Calculated properties

formula; case; method; zero-point correction to the adsorption energy before reaction [eV]
Si(111), with one H on each top Si atom; etch step (*Si)3SiH + Br2(g) → (*Si)3SiBr + HBr(g) (Br2 replacing H), 1.15 nm² cell; r²SCAN+rVV10; 0.01
fluorine-passivated α-Al2O3(0001) with 15.3 fluorine atoms per nm²; ligand transfer F* + HCOOH → HCOO* + HF, which hands HCOO to a top Al atom (originally bonded to 3 O and 3 F), lateral cell area of 1.37 nm²; r²SCAN+rVV10; 0.03